Calculated properties

Calculations on one impact of a neutral 25 eV F atom on Si(100)-(2×1), with one Br on each dimer atom (incident along the normal, on a line that passes 0.93 Å from Br 2.1 Å above the top and 0.70 Å from Si at the top, slab at 0 K, depths below the host's highest atom, negative above it) with r2SCAN molecular dynamics (remark: one trajectory, not a mean) yield a projectile kinetic energy at 26.1 fs of 20.57 eV, a projectile kinetic energy at 30.4 fs of 20.87 eV, a projectile kinetic energy at 44.7 fs of 4.14 eV, a projectile kinetic energy at 68.4 fs of 3.25 eV, a projectile kinetic energy at 160 fs of 1.78 eV and a projectile kinetic energy at 363.5 fs of 1.01 eV.